DFT results

Task: estimate the r2SCAN+rVV10 result for the (101) surface of In4As3Te in I-42m (ending in Te over In and, on the other side, ending in In over As).
Answer: average surface formation energy 0.45 J m⁻² and average of the principal surface stresses (mean of both faces, tension positive) 1.7 N/m